Computed values

With PET-MAD-S 1.6 (machine-learned potential), we obtain for ordered Ga0.2Al0.8P (space group I-4, #82) (+1% equibiaxial strain in (110)) a ΔE vs. the undeformed cell of 1.822 meV/atom and an average in-plane stress (tensile positive) of 1.435 GPa.
Calculations on Cu2ZnSiSSe3 (space group Cm, #8) (+0.8% equibiaxial strain in (001)) with r²SCAN+D3(BJ) yield a ΔE vs. the undeformed cell of 0.727 meV/atom and an average in-plane stress (tensile positive) of 0.728 GPa.
With DFT (r2SCAN), we obtain for zincblende Si0.5Ge0.5 (space group F-43m, #216) (under uniaxial strain of +1% in the [110] direction, other dimensions fixed) a ΔE vs. the undeformed cell of 1.069 meV/atom and a uniaxial tensile stress (negative in compression) of 1.740 GPa.
Calculations on ordered Mg0.4Cd0.4Hg0.2Te (space group R3m, #160) (-1.2% equibiaxial strain in (0001)) with DFT (r2SCAN) yield a ΔE vs. the undeformed cell of 2.238 meV/atom and an average in-plane stress (tensile positive) of -0.871 GPa.
Calculations on barium indium oxide (Ba3In2O6) (space group I4/mmm, #139) (+1% equibiaxial strain in (110)) with DFT (r2SCAN) yield a ΔE vs. the undeformed cell of 2.134 meV/atom and an average in-plane stress (tensile positive) of 1.935 GPa.
With DFT (r2SCAN), we obtain for calcium mercury oxide (CaHgO2) (space group R-3m, #166) (+1.5% [11-20] uniaxial strain) a ΔE vs. the undeformed cell of 0.811 meV/atom and a uniaxial tensile stress (negative in compression) of 1.145 GPa.
With DFT (PBEsol), we obtain for B3 beryllium telluride (+2.4% equibiaxial strain in (110)) a ΔE vs. the undeformed cell of 9.954 meV/atom and an average in-plane stress (tensile positive) of 3.087 GPa.
With PET-OMat-S (machine-learned potential), we obtain for ordered Ga0.5Al0.5P (space group P-4m2, #115) (-2.4% equibiaxial strain in (110)) a ΔE vs. the undeformed cell of 10.15 meV/atom and an average in-plane stress (tensile positive) of -3.315 GPa.